Simulation summary

| Compound | Case | Theory | Remark | Result |
|---|---|---|---|---|
| Si(110) covered by a monolayer of hydrogen (one atom bound to each uppermost Si) | reaction Si-H* + MoO2Cl2 → Si-MoO2Cl* + HCl, 10 Pa gas pressure, 1.25 nm² cell | transition-state theory on rev-vdW-DF2//r2SCAN+rVV10 | this method missed its lab check on sticking probabilities; a higher saddle may lie on the way; a spin crossing wasn't calculated; from a constrained structure, not a true saddle; the product isn't quite the equation's; with estimated vibrations | log10 of the net rate per site in s⁻¹, ignoring competing reactions (150 °C) -8.8; log10 of the net rate per site in s⁻¹, ignoring competing reactions (250 °C) -7.2; log10 of the net rate per site in s⁻¹, ignoring competing reactions (350 °C) -6.1; log10 of the net rate per site in s⁻¹, ignoring competing reactions (450 °C) -5.3 |
| bare cobalt(0001) | reaction AlMe2(OiPr) → AlMe(OiPr)* + Me* (AlMe2(OiPr) = isopropoxodimethylaluminium), 10 Pa gas pressure, 0.84 nm² cell | transition-state theory on rev-vdW-DF2//r2SCAN+rVV10 | this method missed its lab check on sticking probabilities; no saddle was found; the product can fall back, so it assumes a further step that takes 1 s | log10 of the net rate per site in s⁻¹, ignoring competing reactions (150 °C) 4.4; log10 of the net rate per site in s⁻¹, ignoring competing reactions (250 °C) 3.2; log10 of the net rate per site in s⁻¹, ignoring competing reactions (350 °C) 0.3; log10 of the net rate per site in s⁻¹, ignoring competing reactions (450 °C) -1.8 |
| amorphous HfO₂ with 6.7 OH/nm² | reaction O-[C6H11]* + HfCl4 → O-HfCl3* + [C6H11]Cl at a full inhibitor layer of 3-hexyne (bound by hexyne + H* → C6H11*; 2.5 per nm²), 10 Pa gas pressure, 1.19 nm² cell | transition-state theory on optB88-vdW//r2SCAN+rVV10 | not checked against measurements; from a constrained structure, not a true saddle; one patch of a glass that a learned potential made; the separated products may be too high; with estimated vibrations | log10 of the net rate per site in s⁻¹, ignoring competing reactions (150 °C) -9.8; log10 of the net rate per site in s⁻¹, ignoring competing reactions (250 °C) -5.8; log10 of the net rate per site in s⁻¹, ignoring competing reactions (350 °C) -4.8 |
| bare W(110) | reaction [C5H7O2]* + Mo(CO)6 → [C5H7O2]Mo(CO)5* + CO at a full inhibitor layer of acetylacetone (enol) (bound by Hacac → C5H7O2* + ½ H2; 2.7 per nm²), 1.48 nm² cell, gas at 10 Pa | transition-state theory on optB88-vdW//r2SCAN+rVV10 | not checked against measurements; with estimated vibrations | log10 of the net rate per site in s⁻¹, ignoring competing reactions (150 °C) -19.9; log10 of the net rate per site in s⁻¹, ignoring competing reactions (250 °C) -16.6; log10 of the net rate per site in s⁻¹, ignoring competing reactions (350 °C) -14.3 |
| amorphous SiO₂ with 4.1 OH/nm² | reaction O-[C4H12NSi]* + Mo(NtBu)2(NMe2)2 → O-Mo(NtBu)2(NMe2)* + [C4H12NSi]NMe2 (Mo(NtBu)2(NMe2)2 = bis(tert-butylimido)bis(dimethylamido)molybdenum) at a full inhibitor layer of bis(dimethylamino)dimethylsilane (bound by SiMe2(NMe2)2 + H* → SiC4H12N* + C2H7N; 2.1 per nm²), 10 Pa gas pressure, 1.45 nm² cell | transition-state theory on rev-vdW-DF2//r2SCAN+rVV10 | not checked against measurements; from a constrained structure, not a true saddle; one patch of a glass that a learned potential made; the slab has a lower form; with estimated vibrations | log10 of the net rate per site in s⁻¹, ignoring competing reactions (150 °C) -27.1; log10 of the net rate per site in s⁻¹, ignoring competing reactions (250 °C) -23.5; log10 of the net rate per site in s⁻¹, ignoring competing reactions (350 °C) -21.0 |
| bare TiN(100) | reaction C6H6N* + H2 → aniline + H* at a full inhibitor layer of aniline (bound by aniline → C6H6N* + ½ H2; 4.5 per nm²), 1.78 nm² cell, gas at 10 Pa | transition-state theory on rev-vdW-DF2//r2SCAN+rVV10 | r2SCAN+rVV10 missed its lab check on layers' densities and losses | log10 of the net rate per site in s⁻¹, ignoring competing reactions (150 °C) -11.7; log10 of the net rate per site in s⁻¹, ignoring competing reactions (250 °C) -7.9; log10 of the net rate per site in s⁻¹, ignoring competing reactions (350 °C) -5.4; log10 of the net rate per site in s⁻¹, ignoring competing reactions (450 °C) -3.6 |
| amorphous Al2O3 with 7.2 OH per nm² | reaction PhCOOH → C7H5O2* + H* (by O-H scission; PhCOOH = benzoic acid), 1.11 nm² cell, gas at 10 Pa | transition-state theory on ωB97M-V//r2SCAN+rVV10 | r2SCAN+rVV10 missed its lab check on sticking probabilities; includes a surface proton's move; one patch of a glass that a learned potential made; other bonds change too; the product can fall back, so it assumes a further step that takes 1 s; the slab has a lower form | log10 of the net rate per site in s⁻¹, ignoring competing reactions (150 °C) 1.8; log10 of the net rate per site in s⁻¹, ignoring competing reactions (250 °C) 1.3; log10 of the net rate per site in s⁻¹, ignoring competing reactions (350 °C) -0.8; log10 of the net rate per site in s⁻¹, ignoring competing reactions (450 °C) -2.6 |
| Cu₂O(100) with 5.6 bridging OH/nm² (model of native copper oxide) | reaction [C2H5O]* + MoCl5 → Cl* + [C2H5O]MoCl4 at a full inhibitor layer of ethanol (bound by EtOH + OH* → C2H5O* + H2O; 5.6 per nm²), less one molecule per cell,, 10 Pa gas pressure, 1.43 nm² cell | transition-state theory on r2SCAN+rVV10 | not checked against measurements; from a constrained structure, not a true saddle; in the adsorbed product the ligand only bridges to the surface; other bonds change too; with estimated vibrations | log10 of the net rate per site in s⁻¹, ignoring competing reactions (250 °C) 4.1; log10 of the net rate per site in s⁻¹, ignoring competing reactions (400 °C) 4.1; log10 of the net rate per site in s⁻¹, ignoring competing reactions (550 °C) 4.0 |
| amorphous TiO₂ with 4.1 OH/nm² | reaction C3H9Si* + H2O → C3H10OSi + H* at a full inhibitor layer of (dimethylamino)trimethylsilane (bound by SiMe3(NMe2) + H* → SiC3H9* + C2H7N; 3.4 per nm²), 10 Pa gas pressure, 1.46 nm² cell | transition-state theory on optB88-vdW//r2SCAN+rVV10 | r2SCAN+rVV10 missed its lab check on layers' densities and losses; one patch of a glass that a learned potential made; with estimated vibrations | log10 of the net rate per site in s⁻¹, ignoring competing reactions (150 °C) -8.9; log10 of the net rate per site in s⁻¹, ignoring competing reactions (250 °C) -7.0; log10 of the net rate per site in s⁻¹, ignoring competing reactions (350 °C) -5.8; log10 of the net rate per site in s⁻¹, ignoring competing reactions (450 °C) -4.8 |
| bare iridium(111) | reaction H2 → H* + H*, 10 Pa gas pressure, 1.02 nm² cell | transition-state theory on optB88-vdW//r2SCAN+rVV10 | r2SCAN+rVV10 missed its lab check on barriers; assumes that the H is carried off; no saddle was found | log10 of the net rate per site in s⁻¹, ignoring competing reactions (150 °C) 5.3; log10 of the net rate per site in s⁻¹, ignoring competing reactions (250 °C) 5.2; log10 of the net rate per site in s⁻¹, ignoring competing reactions (350 °C) 5.2; log10 of the net rate per site in s⁻¹, ignoring competing reactions (450 °C) 5.1 |
| bare ruthenium(0001) | reaction Hhfac → C5HF6O2* + H* (by C-H scission; Hhfac = hexafluoroacetylacetone (enol)), 10 Pa gas pressure, 1.01 nm² cell | transition-state theory on r2SCAN+rVV10 | this method missed its lab check on sticking probabilities; assumes that the H is carried off | log10 of the net rate per site in s⁻¹, ignoring competing reactions (150 °C) 4.2; log10 of the net rate per site in s⁻¹, ignoring competing reactions (250 °C) 4.2; log10 of the net rate per site in s⁻¹, ignoring competing reactions (350 °C) 4.2; log10 of the net rate per site in s⁻¹, ignoring competing reactions (450 °C) 4.1 |
| non-crystalline Si₃N₄ with 4.3 surface NH₂ and 4.3 surface NH per square nanometer | reaction C6H5S* + H2 → PhSH + H* at a full inhibitor layer of benzenethiol (bound by PhSH + NH2* → C6H5S* + NH3; 3.4 per nm²), 10 Pa gas pressure, 1.16 nm² cell | transition-state theory on r2SCAN+rVV10 | this method missed its lab check on layers' densities and losses; its edge-sharing tetrahedra may be unusually reactive; one patch of a glass that a learned potential made; the loss may only thin the layer; the slab has a lower form | log10 of the net rate per site in s⁻¹, ignoring competing reactions (150 °C) -22.9; log10 of the net rate per site in s⁻¹, ignoring competing reactions (250 °C) -18.0; log10 of the net rate per site in s⁻¹, ignoring competing reactions (350 °C) -14.7; log10 of the net rate per site in s⁻¹, ignoring competing reactions (450 °C) -12.2 |
| amorphous Ta2O5 with 4.7 OH per nm² | reaction O-H* + HfCp(NMe2)3 → O-Hf(C5H5)(NMe2)2* + HNMe2 (HfCp(NMe2)3 = (cyclopentadienyl)tris(dimethylamido)hafnium), 1.27 nm² cell, gas at 10 Pa | transition-state theory on HSE06-D3(BJ)//r2SCAN+rVV10 | r2SCAN+rVV10 missed its lab check on sticking probabilities; an upper limit; no saddle was found; one patch of a glass that a learned potential made; the slab has a lower form | log10 of the net rate per site in s⁻¹, ignoring competing reactions (150 °C) 4.1; log10 of the net rate per site in s⁻¹, ignoring competing reactions (250 °C) 4.1; log10 of the net rate per site in s⁻¹, ignoring competing reactions (350 °C) 4.0; log10 of the net rate per site in s⁻¹, ignoring competing reactions (450 °C) 4.0 |
| Si₀.₅Ge₀.₅(100)-(2×1) slab with one H adsorbed on each atom of the surface dimers | reaction Si2H6 → SiH2(SiH3)* + H* (opening one of the surface's Si-Ge bonds), 10 Pa gas pressure, 1.22 nm² cell | transition-state theory on ωB97M-V//r2SCAN+rVV10 | r2SCAN+rVV10 missed its lab check on sticking probabilities; one random arrangement of the alloy; with estimated vibrations | log10 of the net rate per site in s⁻¹, ignoring competing reactions (150 °C) -19.6; log10 of the net rate per site in s⁻¹, ignoring competing reactions (250 °C) -15.6; log10 of the net rate per site in s⁻¹, ignoring competing reactions (350 °C) -12.8; log10 of the net rate per site in s⁻¹, ignoring competing reactions (450 °C) -10.8 |
| bare copper(111) | reaction RuO4 → RuO3* + O* at a full inhibitor layer of methanethiol (bound by MeSH → CH3S* + ½ H2; 6.1 per nm²), less one molecule per cell,, 10 Pa gas pressure, 1.48 nm² cell | transition-state theory on rev-vdW-DF2//r2SCAN+rVV10 | not checked against measurements; an unconfirmed saddle; the inhibitors move aside, over an unknown barrier; the product can fall back, so it assumes a further step that takes 1 s; with estimated vibrations | log10 of the net rate per site in s⁻¹, ignoring competing reactions (150 °C) -10.1; log10 of the net rate per site in s⁻¹, ignoring competing reactions (250 °C) -8.1; log10 of the net rate per site in s⁻¹, ignoring competing reactions (350 °C) -6.6 |
| hydroxylated monoclinic ZrO₂ (1̄11) surface with a bridging OH density of 4.5 nm⁻² | reaction C5H7O2* + H2 → Hacac + H* at a full inhibitor layer of acetylacetone (enol) (bound by Hacac + OH* → C5H7O2* + H2O; 3.0 per nm²), 10 Pa gas pressure, 1.33 nm² cell | transition-state theory on optB88-vdW//r2SCAN+rVV10 | r2SCAN+rVV10 missed its lab check on layers' densities and losses; the loss may only thin the layer | log10 of the net rate per site in s⁻¹, ignoring competing reactions (150 °C) -25.7; log10 of the net rate per site in s⁻¹, ignoring competing reactions (250 °C) -19.4; log10 of the net rate per site in s⁻¹, ignoring competing reactions (350 °C) -15.6; log10 of the net rate per site in s⁻¹, ignoring competing reactions (450 °C) -13.0 |